First-principles data

Compound & Case & Functional & Remark & Result \\
\hline
Si at the Σ5 (310)[001] symmetric tilt grain boundary in bcc Ta & substituting for Ta 1.0 Å from the boundary plane, one solute atom per 1.04 nm² & r2SCAN & this method missed its lab check & segregation energy ΔE_seg from a bulk Ta substitutional site (negative if bound) -0.62 eV \\
interstitial O near the Si(001)/HfO2 interface & 0.7 Å into the Si from interface 1, the upper (001) face of Si against HfO2, bonded to 2 Hf + 1 Si at charge 0, bonded to 3 Hf at charge -2 & HSE06 & one site in one model; one charge is only metastable; includes a wider rearrangement of the stack; its rebonding leaves an atom further out short of a bond; the defect moves or rebonds away from this site; not converged with the cell's size; its depth differs with its charge; this method missed its lab check & (0/-1) charge transition level above the Si VBM 2.67 eV; distance of the (0/-1) trap level below EC of Si -1.54 eV; ε(0/-1) − E_VBM, a-HfO2 4.88 eV; depth of the (0/-1) defect level below the conduction band edge of amorphous HfO2 0.67 eV \\